DFT results

DFT-r2SCAN gives Au diffusion along the Σ11 (113)[1-10] symmetric tilt grain boundary in fcc Ir (remark: this method missed its lab check) a relative energy of substitutional Au, referenced to the most stable Au state there of 0.00 eV and an E(Au_Ir + V_Ir pair) − E(most stable Au state there) of 1.02 eV. DD-PBE0 on HSE06 geometries predicts that the Al–Ga complex (Al$_{Hf}$–Ga$_{Hf}$) in ordered Hf$_{0.5}$Zr$_{0.5}$O$_{2}$ (Pc, #7) (polar orthorhombic phase, Hf and Zr in alternate (001) planes, charge -1, spin 1/2, about C1 symmetry, nucleus: Hf with 7 O at 2.05 to 2.30 Å, 3.59 Å from the atom with the most spin) (remark: this charge is never the stable one; the isotropic part lacks core polarization) has a Hf-177 isotropic HFCC of -7.40 MHz and a dipolar ¹⁷⁷Hf hyperfine coupling constant T (A∥ = a$_{iso}$ + 2T) of 0.52 MHz. DFT-PBEsol predicts that a single Au atom adsorbed on the Rh(111) surface at a biaxial tensile strain of 3% has an adatom–Rh bond length (shortest) at the most stable site of 2.65 Å, an adatom z coordinate at its ground-state site, with the clean surface's topmost atom at z = 0 of 2.09 Å, a Bader charge at the most stable site of -0.17 e, an abs(m$_{s}$) of the adatom from Hirshfeld partitioning, lowest-energy adsorption site of 0.00 Bohr magnetons and a hcp versus fcc hollow energy difference, hcp minus fcc of 0.058 eV. r²SCAN ΔSCF on r²SCAN+rVV10 geometries gives a C atom (in a molecule with no bond to the surface; bonded to N and 2 C; C-N 1.38 Å, C-C 1.40 to 1.41 Å) of intact adsorbed benzotriazole on Ru(0001), with a full layer of H in fcc hollows (coverage 0.99 per nm²) (remark: its lab check passed, but had no case like this; a charge-transfer final state, so the main line may lie higher) a C 1s core-level binding energy relative to E$_{F}$ (calibrated against one experimental peak) of 285.04 eV. rev-vdW-DF2 gives SiH$_{4}$ adsorbed on Ru/Si-terminated CsCl-type RuSi(110) precovered with 13.4 O per nm² (0.97 nm² cell) (remark: the surface itself rearranges; the layer rearranges into a lower form than its reference; it may split as it lands; may include a further rebuilding of the surface) a q$_{ads}$ (Bader) of 0.01 e, a change in work function due to adsorption of 0.01 eV and a highest adsorbate normal-mode frequency (harmonic approximation) of 2184 1/cm. DFT-r2SCAN predicts that an O atom (bonded to 3 Ga; 2.67 Å from the defect) at an O vacancy holding one H (charge +1; as H on metal; the missing O was bonded to 3 Ga; nearest metals Ga at 1.7 Å, Ga at 2.1 Å, Ga at 2.3 Å, Ga at 3.3 Å and Ga at 3.3 Å) in amorphous Ga2O3 (remark: such values missed their lab check; a learned potential made the glass) has a ¹⁷O quadrupolar coupling constant C_Q of 6.56 MHz and an asymmetry parameter of the nuclear quadrupole interaction of 0.57. LC-ωPBE-D3(BJ)/SMD//B3LYP-D4 predicts that the aqueous cleavage of the Si-O bond of Si(OH)3-OSi(OH)3 (a cluster model of SiO2) by H3PO4 (6 further explicit waters, etchant at 1 mol/L, associative path) (remark: this method missed its lab check; the change with temperature is unreliable) has a base-10 logarithm of the per-bond Eyring rate in s⁻¹ at 80 °C and an etchant concentration of 1 mol L⁻¹ of 1.3 and a base-10 logarithm of the per-bond Eyring rate in s⁻¹ at 160 °C and an etchant concentration of 1 mol L⁻¹ of 1.1. rev-vdW-DF2//r²SCAN+rVV10 gives the etch step (*N)3Si(OH) + H2O(g) → (*N)2Si(OH)2 + *NH (H2O breaking the Si-N back bond, with a neighbouring group of the surface as the proton's relay) on β-Si3N4(10-10) with 4.5 NH2 and 4.5 NH per nm² (1.32 nm² cell) (remark: not checked against measurements) a ΔE$_{ads}$ prior to reaction (< 0 when bound) of -0.59 eV, a ΔE$_{rxn}$ from isolated reactants to product of -0.24 eV and a ΔE$_{rxn}$ (separated reactants → product, best site found) of -0.38 eV. DFT-PBEsol gives the band of the rock of GeH3 bonded to Ge (2 modes per cell) at the reacting site after the step GeH4(g) → GeH3* + H* (at the two atoms of one dimer (bare Ge and bare Ge)) on clean Ge(001)-2×1 (2.6 nm² cell) (remark: the product may have lower forms) an intensity-weighted band center in the harmonic approximation of 435 1/cm. PBEsol on r²SCAN geometries gives Cd diffusion by exchange with a vacancy in CTa (Fm-3m, #225) (on C's site, paired with a vacancy of C) (remark: the same calculation in r2SCAN missed its lab check) a diffusion activation energy at constant vacancy concentration of 3.07 eV. transition-state theory on RPBE//r²SCAN+rVV10 gives the etch step *OH + *OH → *O + H2O(g) (H2O forming from OH and a neighbouring OH; once the site has reacted with 2 HBr) on anatase TiO$_{2}$ (101) surface without adsorbates (1.16 nm² cell) (remark: not checked against measurements; the initial surface may have a lower form) a log10(k/s⁻¹) for barrier crossing at 25 °C of -0.8, a log10(k/s⁻¹) for barrier crossing at 250 °C of 4.8 and a log10(k/s⁻¹) for barrier crossing at 600 °C of 7.8. r²SCAN+rVV10 gives a surface Mo atom (bonded to 10 Mo, and to Se of the adsorbate; 0.1 Å above the adsorbate-free surface's top heavy atom; one of 2 alike) beside intact adsorbed H2Se on pristine Mo(110) (coverage 0.89 per nm²) (remark: at best metastable, as a reacted form is lower) a min. Mo-Mo bond distance of 2.67 Å, a largest bond length d(Mo–Mo) of 3.18 Å and a Mo–Se bond length to the adsorbate of 2.59 Å. HSE06 on r²SCAN geometries gives a Ga atom (neighbours O at 1.83, 1.85 and 1.86 Å; H at 1.59 Å; nearest metal Ga at 2.87 Å; 1.59 Å from the defect) at an O vacancy holding two H (charge +2; as one H on metal and a hydroxyl; the missing O was bonded to 2 Ga and 1 Zn; nearest metals Ga at 1.7 Å, Zn at 2.0 Å, Ga at 2.5 Å, Zn at 2.9 Å and Ga at 3.1 Å) in amorphous Ga-Zn oxide (Ga:Zn = 2:1) (remark: such values missed their lab check; a learned potential made the glass; includes a lasting rearrangement of the glass; the sign means little, as η is near 1) a ⁷¹Ga QCC (C_Q) of 10.1 MHz and an asymmetry parameter of the nuclear quadrupole interaction of 0.89. r²SCAN+rVV10 gives a short-circuited IrO$_{2}$(100)/Hf$_{0.5}$Zr$_{0.5}$O$_{2}$(001)/IrO$_{2}$(100) capacitor with a polar Pca2_1 film and O-terminated electrodes (8 cation planes thick, ordered alloy, rutile IrO2 strained to fit the film, abrupt single-domain model, polarization counted from cubic fluorite, with 1/2 O added and 1/2 H added for each outermost cation at its top interface, polarized toward the top interface, at the interface that the polarization points toward) (remark: not checked against measurements; the film reconstructed here) an out-of-plane separation Δz between the film's outermost cations and the electrode's terminating plane of 1.92 Å, a buckling of the first electrode layer of 0.25 Å, an areal Bader charge density of the nearer half of the electrode of -1.13 e/nm², an average Bader charge per H atom in the film's outermost H layer of 0.64 e, an average Bader charge per O atom in the film's outermost O layer of -1.22 e and a maximum H–cation rumpling at the film's termination (positive for H outward) of 1.68 Å. RPBE on rescaled r²SCAN geometries gives a free-standing 1.04 nm diameter [100] nanowire of TiSi2 (Cmcm) (21 atoms per repeat, as Ti7Si14) a DOS at E$_{F}$ of 0.408 states/(eV atom). DFT-r2SCAN predicts that an O atom (bonded to 1 Ga and 3 Zn; 3.34 Å from the defect) at an O vacancy (charge +2; the missing O was bonded to 2 Ga and 2 Zn; nearest metals Zn at 2.1 Å, Ga at 2.5 Å, Zn at 2.5 Å, Ga at 3.3 Å and Ga at 3.3 Å) in non-crystalline In–Ga–Zn oxide with [In]:[Ga]:[Zn] = 1:3:6 (remark: not checked against measurements; a learned potential made the glass; includes a lasting rearrangement of the glass; without the cell's charged background, about 0.2 eV higher per unit of positive charge; with the core hole its sign may differ) has an initial-state contribution to the O 1s binding energy shift from the average over O atoms in the defect-free film of 0.18 eV and a ΔE$_{B}$(O 1s, initial state) with respect to the same site in the defect-free cell of 0.22 eV. DFT-r2SCAN gives interstitial Co in HfO$_{2}$ (P4$_{2}$/nmc, #137) (remark: this charge state isn't settled) a shortest Co–O bond length, q = -3 of 1.93 Å. PBEsol + Landauer transport gives the TaN (33-65) twin boundary (WC type) (remark: the same calculation in r2SCAN missed its lab check on pure metals' clean boundaries; a lower structure may exist; sensitive to the cell, as the crystal has few channels; its magnetic state is unsure) a spin-up areal resistance of 92.3 fΩ m² and a RA_↓ of 92.3 fΩ m². PBE0-D3(BJ)//ωB97X-D3(BJ) predicts that the gas-phase insertion HfI4 + SiF2 → Hf(SiF2I)I3 (remark: the same calculation in ωB97M-V missed its lab check on transition metals' reaction enthalpies; the bond is only partly broken in the product) has an enthalpy change of the reaction at 298 K of -57.2 kJ/mol. DFT-r2SCAN gives the Al–C complex (Al$_{C}$–C$_{i}$) in C (Fd-3m, #227) (in its lowest form at each charge) a relaxation volume in charge state 0 of 19.4 Å³, a lowest (most negative or least positive) strain derivative of the formation energy among defect orientations, (001) biaxial tension, q = 0 of -1257 meV/%, a largest (most positive or least negative) strain derivative of the formation energy among defect orientations, (001) biaxial tension, q = 0 of -705 meV/%, a strain derivative of the defect formation energy for uniaxial stress along [110] (tensile strain positive), charge state 0, minimum over defect orientations of -662 meV/% and a highest slope of formation energy vs. tensile strain among defect orientations, uniaxial stress along [110], charge 0 of -292 meV/%. PBEsol ΔSCF on HSE06 geometries gives a C atom (bonded to 4 Si at 1.88 to 1.92 Å; 4.8 Å from the defect's centre; 1.0 Å into the 4H-SiC from the interface) at interstitial H (charge +1; 1.3 Å into the amorphous SiO2 from the interface) in a stack of SiO$_{2}$ film on (1-100)-oriented 4H-SiC (remark: atoms' shifts narrowly missed their lab check; one small model of the interface) a C 1s core-level shift (CLS) referenced to the same atom in the defect-free cell of 0.36 eV, a C 1s chemical shift due to initial-state effects, relative to the same atom in the defect-free system of 0.37 eV and a screening part of the defect-induced C 1s core-level shift (same atom, with vs. without the defect) of -0.01 eV. ωB97M-V//ωB97X-D3(BJ) gives the reactant complex of the gas-phase protolysis WHCp2F + HF → WCp2F2 + H2 (singlet) (remark: not checked against measurements) a 298 K enthalpy referenced to the isolated reactants of -62.5 kJ/mol. DFT-r2SCAN gives a Zn atom (bonded to 4 O; 3.94 Å from the defect) at an O vacancy holding one H (charge +1; as H on metal; the missing O was bonded to 3 In and 1 Zn; nearest metals In at 2.3 Å, In at 2.4 Å, In at 2.4 Å, Zn at 2.7 Å and In at 2.9 Å) in a-In-Zn-O (cation ratio In:Zn = 2:1) (remark: such values missed their lab check; a learned potential made the glass; the structure isn't a minimum in HSE06; includes a lasting rearrangement of the glass) a ⁶⁷Zn NQCC (C_Q) of 44.9 MHz and an asymmetry parameter of the nuclear quadrupole interaction of 0.60. rev-vdW-DF2//r²SCAN+rVV10 predicts that the removal of one surface atom as TiI(g) on initially bare TiN(100), after adsorbing 8.4 I per nm² (0.71 nm² cell) (remark: not checked against measurements; an upper bound) has a lowest removal energy found among the sites, with any ligands supplied by the surface of 7.58 eV.